Calculated properties

[HSE06 hybrid DFT] NbInS2 in P-6m2, (11-20) surface, 4.9 Å film (remark: doubtful: it includes the strain energy of another functional's geometry): surface energy = 1.1 J/m²
[SevenNet-0 (machine-learned potential)] NbTi2Ge2 in P4/mbm, neutral Ge vacancy, 40-atom simulation cell, with respect to the elemental phases: defect formation energy = 2.5 eV
[r2SCAN meta-GGA] Pt2CaGeSi in P4/nmm: lattice constant a = 4.279 Å, lattice constant c = 9.869 Å, density = 9.757 g/cm³, mean distance to the nearest neighbour = 2.585 Å, shortest distance between two atoms = 2.356 Å
[PET-OMat-S (machine-learned potential)] AlGa3P2As2 in Cmm2, neutral Ga antisite on the As site, 32-atom simulation cell, with respect to the elemental phases: defect formation energy = 2.3 eV
[DFT (PBEsol)] Na3TaS4 in I-42m, Ca substituting for Na (site 1 of 2), 1 in 15 (remark: doubtful: the moment doesn't fit the electron count, so bands are partly filled on this k-mesh): net spin moment of the cell = 0.590 μB, largest spin moment on one atom = 0.066 μB
[vdW-DF3-opt2] Zn2HgPbTe4 in Pmm2, neutral interstitial Pb, 32-atom simulation cell, with respect to the elemental phases (remark: doubtful: it includes the strain energy of another functional's geometry): defect formation energy = 0.9 eV
[r2SCAN meta-GGA] ZrYBa2O6 in C2/m: density of states within about 0.4 eV of the Fermi level = 0.926 states/eV per atom
[N12] AlZr3CN in P-3m1: density of states within about 0.4 eV of the Fermi level = 0.381 states/eV per atom
[DFT (PBEsol)] Al3NiMn2 in P4/mmm: density of states within about 0.2 eV of the Fermi level = 0.494 states/eV per atom, spin polarisation near the Fermi level = -29.51 %, largest spin moment on one atom = 2.162 μB
[DFT-LDA] MgPbSnS3 in P3m1, neutral Pb vacancy, 24-atom cell, from the pure elements (remark: doubtful: it includes the strain energy of another functional's geometry): defect formation energy = 1.2 eV
[r2SCAN meta-GGA] TiS in P6_3/mmc, Ti-site Cr, 1 out of 18 (remark: doubtful: the cells may be in different spin or electronic states, so their differences needn't come from the stated change): density of states within about 0.4 eV of the Fermi level = 0.594 states/eV per atom
[r2SCAN+SOC] (010) AlAgSr2 surface in P2_1/m, 11.6 Å thin film: surface energy = 0.7 J/m²
[HSE06 hybrid DFT] Al2InSc4N7 in Cm, neutral Sc vacancy (site 4 of 4), 42-atom host supercell (remark: doubtful): net spin moment of the cell = 1 μB
[BEEF-vdW] SnAgSc in P6_3mc, Sn-site Cd, 1 out of 12: density of states within about 0.4 eV of the Fermi level = 0.377 states/eV per atom
[r2SCAN meta-GGA] TlPdLa in P31m, Tl-site Ge, 1 out of 9: density of states within about 0.4 eV of the Fermi level = 0.580 states/eV per atom
[DFT (PBEsol)] Nb3TaHf4N8 in Pm, neutral Ta antisite on the Nb site (site 3 of 3), 32-atom host supercell: density of states within about 0.4 eV of the Fermi level = 0.274 states/eV per atom